With PET-OMAD-S (machine-learned potential), we obtain for Rb2CdHfSe4 (space group P-6m2) ((0001)-plane biaxial strain: -0.75%) a volume per atom of 33 Å³ per atom.